Formula, Space group, Case, Functional, Mean density of states in a window of roughly ±0.4 eV centred on EF [states/eV per atom]
Hf-Pt-Sn compound Hf6PtSn, Pm-3, -, r²SCAN, 0.880
LaPo, Fm-3m, -, rev-vdW-DF2, 0.655
zirconium gallium antimonide (Zr4GaSb), P4/mcc, "neutral hydrogen in an interstitial position, 24-atom cell", vdW-DF2, 0.656
RuCo2NiAl4, P4/mmm, -, OFR2, 0.454
tungsten nitride (W2N3), P6_3/mmc, "chromium-on-tungsten substitution, 1 in 16", r²SCAN, 0.375
Nb24Te7Br, R3, close pair, GGA-PBEsol, 0.550
MgGa3, I4/mmm, "neutral Mg vacancy, 36-atom cell", GGA-PBEsol, 0.389
Pd9CuSn2, P4/mmm, "In substituting for Pd (site 1 of 4), 1 in 18", HSE, 0.349
Hf3Zn3N, Fd-3m, -, GGA-PBEsol, 0.582
Ba-Sr-Ca compound Ba2Sr2Ca3, R-3m, "neutral strontium-on-calcium antisite (next to 2 Ba and 6 Sr), 28-atom cell", optB88-vdW, 1.378
Zr3Ti3NbN7, Cm, -, r²SCAN, 0.386
AlNb2C MAX phase, P6_3/mmc, -, WC, 0.372